First-principles data

| Crystal | System | Method | Remark | Quadrupole coupling C_Q of ¹⁷O [MHz] | Field-gradient asymmetry η |
|---|---|---|---|---|---|
| a-InGaZnO4 (low density, 4.75 g/cc) | O atom (bonded to 3 In at 2.08 to 2.12 Å), defect-free, quenched sample 6 | r²SCAN | such values missed their lab check; a learned potential made the glass | 3.43 | 0.74 |